PBE+D3(BJ) run on Ga2AlPAs2 (C2) finished: CBM effective mass = 0.10 m_e